Computed values

According to r2SCAN meta-GGA, a neutral Cl vacancy (3-fold site) in orthorhombic barium dichloride (Pnma) (24-atom supercell, Cl-rich conditions) has a formation energy of 4.80 eV.
At the WC level, a neutral Te vacancy (site 6 of 7) in GeBiSb3Te7 (P3m1) (36 atoms per supercell, pure elements as reference) (remark: doubtful: it includes the strain energy of another functional's geometry) shows a formation energy of 2.01 eV.
At the vdW-DF-C09 level, a neutral N vacancy (site 6 of 6) in GaIn5N6 (P3m1) (36 atoms per supercell, pure elements as reference) (remark: doubtful: it includes the strain energy of another functional's geometry) shows a formation energy of 2.06 eV.
At the optB88-vdW level, a neutral W vacancy (site 2 of 3) in W3TaS7Se (P3m1) (36 atoms per supercell, pure elements as reference) (remark: doubtful: it includes the strain energy of another functional's geometry) shows a formation energy of 5.51 eV.
At the DFT (PBE) level, a neutral O vacancy (next to 1 Si) in Ba6SiGeO10 (I-42m) (36 atoms per supercell, pure elements as reference) shows a formation energy of 5.67 eV.
At the PET-OMat-S+D3(BJ) (machine-learned potential) level, a neutral Mo vacancy in WMoSe4 (P-6m2) (under +0.75% of biaxial strain in the (0001) plane, 24-atom cell, from the pure elements) shows a formation energy of 4.93 eV.
At the PET-OMat-S+D3(BJ) (machine-learned potential) level, a neutral Li vacancy in chalcopyrite lithium indium ditelluride (32 atoms per supercell, pure elements as reference) shows a formation energy of 2.26 eV.
At the DFT (PBEsol) level, a neutral H vacancy (site 2 of 4) in aluminum trihydride (AlH3) (Pnnm) (48-atom supercell, Al-rich conditions) shows a formation energy of 1.36 eV.
According to MACE-MPA-0 (machine-learned potential), neutral Nb on the Al site (next to 8 Al, 3 Nb and 1 Ti) in Al6NbTi (C2/m) (24 atoms per supercell, pure elements as reference) has a formation energy of 1.41 eV.
At the DFT (PBEsol) level, neutral Ni on the Zn site in ZnNiLa2O6 (R-3) (40 atoms per supercell, pure elements as reference) (remark: doubtful) shows a formation energy of 0.89 eV.
At the optB86b-vdW level, neutral Sc on the Al site (site 1 of 3) in Al3ScO6 (R3) (40 atoms per supercell, pure elements as reference) (remark: doubtful: it includes the strain energy of another functional's geometry) shows a formation energy of -0.59 eV.
At the r2SCAN meta-GGA level, a neutral Zn vacancy in cubic Laves phase Zn2Hf (24-atom supercell, Zn-rich conditions) (remark: doubtful: it includes the strain energy of another functional's geometry) shows a formation energy of 2.01 eV.